Within RPBE//r2SCAN+rVV10, the reaction C5H13O2Si* + H* → C3H8 + C2H6O2Si* at a full inhibitor layer of trimethoxy(propyl)silane (bound by Si(nPr)(OMe)3 + H* → SiC5H13O2* + CH4O; 1.8 per nm²) on TiN(111), with a full layer of O in the places of the next N, and H on one O in three (1.62 nm² cell) (remark: r2SCAN+rVV10 missed its lab check on layers' densities and losses) is found to have a reaction energy (to the separated products) of -0.58 eV. Within RPBE//rev-vdW-DF2, the reaction Ru(Me-amd)2(CO)2* → Ru(Me-amd)2(CO)* + CO* on Ru(0001) (Me-amd: N,N'-dimethylacetamidinate) (remark: this method puts whole depositions too far uphill) is found to have a reaction energy (each species adsorbed separately) of -0.91 eV.